Computed values

Task: estimate the PBE+D3 result for clinopyroxene CaMgSi₂O₆.
Answer: formation enthalpy -3.01 eV per atom
Experiment gives it a formation enthalpy of -3200.6 kJ/mol (diopside, 298 K).